Task: estimate the GGA-PBE result for ZnSiO$_{3}$ in Pnma.
Answer: lowest zone-centre optic mode frequency (negative when imaginary) 147.6 cm-1

Q: What does PET-MAD-S 1.6 (machine-learned potential) give for Na$_{2}$InAlCl$_{6}$ in P4/mmm?
A: The lowest zone-centre optic mode frequency (negative when imaginary) is -129.6 cm-1.